Simulation summary

compound, space group, case, theory, remark, result, experimental value
Cr4 Ga3 Nb1, I4/mmm, -, DFT-PBEsol, -, magnetization M 1.04 Bohr magnetons per atom, -
AgCu6, R-3m, -, DFT-PBEsol, -, average volume per atom 12.2 A^3/atom, -
Mn1 N1 Ni2 Pt1, P4/mmm, magnetic ordering: UUD, DFT (LDA), -, calculated VBM–CBM gap 0.00 eV, -
Ca1 Pb1 S1 Se1, P4mm, -, DFT-PBEsol, -, K_0 56 GPa, -
Cl2 Li1 O4 Sb3, Amm2, -, DFT-HSE06, -, calculated VBM–CBM gap 2.94 eV, -
Bi3 Ga1 Sn1 Zn1, Imm2, +6.75% shear deformation between [001] and [100], DFT-HSE06, -, calculated VBM–CBM gap 0.00 eV, -
Al6 Co1 Cu2 Ru1, P3m1, -, DFT-HSE06, -, average volume per atom 14.5 A^3/atom, -
C7H3F2N, P21/m, -, r2SCAN+D3(BJ), -, unit-cell parameter b 7.484 Å; c-axis lattice parameter 10.67 Å; mass density 1.575 g/cm3; average distance from each atom to its closest neighbor 1.197 Å; interaxial angle β in the conventional cell 93.01 °, -
Mn1 Rh1 Zn6, Fm-3m, -, DFT-PBEsol, -, D(E) averaged from about 0.2 eV below to about 0.2 eV above E_F 0.487 states/eV per atom; spin polarization ratio near the Fermi energy -4.83 %; maximum local spin moment 2.532 μ_B, -
ordered Co3NiSi0.5Ge1.5, P3m1, -, DFT-PBEsol, -, formation energy -0.29 eV/atom, -
Cr1 Mg1 Ru2 Zn1, Pmmn, (100) in-plane biaxial strain of +2.25%, r2SCAN+SOC, -, D(E) averaged from about 0.4 eV below to about 0.4 eV above E_F 0.698 states/eV per atom, -
ordered In0.5Ga0.5BAs2, Cm, -, r2SCANh, -, strong-absorption onset (α = 10 μm⁻¹) 2.683 eV; R at 589 nm 32.50 %; 589 nm refractive index 3.640; extinction coefficient k at 589 nm 0.196; 193 nm refractive index 2.018; extinction coefficient k at 193 nm 3.083, -
ZnHgSe2, P-4m2, -, PET-OMat-S (machine-learned potential), without LO-TO splitting, maximum zone-center phonon frequency (no LO-TO splitting) 199 cm-1, -
lanthanum tantalate, Cmc21, -, DFT-HSE06, -, calculated direct band gap 4.983 eV, -
ordered Hg0.75Mg0.25S, Amm2, +2.4% shear deformation between [001] and [010], HSE12, -, calculated VBM–CBM gap 1.45 eV, -
H22 N2 O6 P2 Si6, P21/c, -, rVV10, -, Hill shear modulus 5.61 GPa; modulus of elasticity (Hill average) 14.29 GPa; Poisson's ratio from the Hill-averaged bulk and shear moduli 0.272, -
θ-Al2O3, C2/m, -, DD-r2SCANH, -, calculated VBM–CBM gap 8.46 eV, band gap 7.4 eV (θ)
Ca6 Eu1, R-3, -, PET-OMat-S (machine-learned potential), -, average volume per atom 42.0 A^3/atom, -
Fe2 Si2 Th1, I4/mmm, -3.6% axial strain in the [100] direction, r2SCAN+rVV10, -, D(E) averaged from about 0.2 eV below to about 0.2 eV above E_F 0.616 states/eV per atom, -
Cd2 Hg1 Mg3 Se6, P3m1, P = 2 GPa, TASK, -, orientationally averaged effective hole mass (harmonic average) 0.460 m_e, -
Ba2 Hf1 Li2 S5, C2/m, -, DFT-PBEsol, -, minimum optical phonon frequency ω_min at the Γ point (imaginary modes negative) 42.55 cm-1, -
hexagonal chromium disilicide, -, +0.5% axial strain in the [0001] direction, DFT-r2SCAN, -, strain energy 0.358 meV/atom; uniaxial tensile stress (negative in compression) 1.996 GPa, -
Ag1 Au6 Nb1, C2/m, -2.4% axial strain in the [001] direction, DFT-r2SCAN, -, average volume per atom 17.4 A^3/atom, -
BaHfBi2O8, C2/m, -, MACE-MPA-0 (machine-learned potential), -, minimum optical phonon frequency ω_min at the Γ point (imaginary modes negative) 43.79 cm-1, -
In4AlNSb4, R3m, -, DFT-r2SCAN, -, formation energy 0.09 eV/atom, -
Cu6 Pt1 Tl1, P-6m2, -, WC, -, calculated VBM–CBM gap 0.00 eV, -
Hg1 P2 Rb4, R-3m, -, DFT-r2SCAN, -, calculated VBM–CBM gap 1.06 eV, -
ordered Mg0.4Zn0.6Se0.6Te0.4, Cm, -, DFT-r2SCAN, doubtful, orientationally averaged effective hole mass (harmonic average) 0.368 m_e, -
Br3 F1 H2 Sc2, P3m1, -, r2SCAN+D3(BJ), -, electron effective mass m* 3.23 m_e, -
Mo1 Ru5, Cmmm, -, SevenNet-l3i5 (machine-learned potential), -, formation energy 0.04 eV/atom, -
Hg1 Li1 Rb1 Te2, I-4m2, -, DFT-r2SCAN, without LO-TO splitting, maximum zone-center phonon frequency (no LO-TO splitting) 266 cm-1, -
In1 Pd6 Te1, P4/mmm, -1% axial strain in the [110] direction, DFT-r2SCAN, -, D(E) averaged from about 0.2 eV below to about 0.2 eV above E_F 0.467 states/eV per atom; strain energy 0.688 meV/atom; uniaxial tensile stress (negative in compression) -1.404 GPa, -